According to HSE06 hybrid DFT, CaP₃ (space group C2/m) has a lowest optical phonon at the zone centre (negative if imaginary) of 68.38 cm⁻¹.

According to r2SCAN meta-GGA, ZnS (space group P3m1) (-1% biaxial strain in the (11-20) plane) has a lowest optical phonon at the zone centre (negative if imaginary) of 27.64 cm⁻¹, a mean electronic relative permittivity of 5.428 and a long-wavelength refractive index (mean over directions) of 2.330. As measured, unstrained ZnS (ZnS type) has an electronic permittivity of 5.07. As measured, unstrained ZnS (cubic, F-43m) has a refractive index of 2.35 (at 633 nm, bulk, mean index).

At the DFT-LDA level, Cu2GeCl6 (space group R-3) (on the lattice of Cu2SnCl6) shows a lowest optical phonon at the zone centre (negative if imaginary) of 31.24 cm⁻¹.

According to DFT (PBEsol), NH₄At (space group Imm2) (biaxially strained by +2% in the (001) plane, cell otherwise fixed) has a lowest optical phonon at the zone centre (negative if imaginary) of -91.65 cm⁻¹, a mean electronic relative permittivity of 3.208 and a long-wavelength refractive index (mean over directions) of 1.791.

At the DFT (PBEsol) level, TiNbGe (space group Pmmn) shows a lowest optical phonon at the zone centre (negative if imaginary) of 102.8 cm⁻¹, an electron-phonon coupling constant λ of 0.379 and an electrons' mean free path at 300 K of 5.982 nm.

According to PET-MAD-S 1.6+D3(BJ) (machine-learned potential), Y₄Se₃SCl₄ (space group Fmm2) ([100]–[001] shear strain: +2.25%) has a lowest optical phonon at the zone centre (negative if imaginary) of 61.96 cm⁻¹.

According to HSE03, NiAs-type SnCu (space group P63/mmc) (+1.2% biaxial strain in the (10-10) plane) has a lowest optical phonon at the zone centre (negative if imaginary) of 97.18 cm⁻¹.

According to DFT-LDA, ScI₃ (space group R-3) has a lowest optical phonon at the zone centre (negative if imaginary) of 45.66 cm⁻¹.